second transition state in the aqueous cleavage of the Si-O bond of Si(OH)2F-OSi(OH)3 (a cluster model of SiO2) by HF2⁻ with NH4⁺, 3 further explicit waters, etchant at 1 mol/L, its parts already together, associative path; at this point: 2 H transfers
functional: ωB97M-V/SMD//B3LYP-D4
Si–O(leaving group) Wiberg bond index: 0.41
IAO charge on the central Si atom: 1.97 e
IAO partial charge of the leaving oxygen atom: -0.92 e

YAl2 [Fd-3m], N interstitial (N_i)
functional: DFT-r2SCAN
ΔV_rel, 192-site supercell: 9.0 Å^3
d_min(defect–Al): 1.87 Å
QTAIM charge of the N defect atom: -2.26 e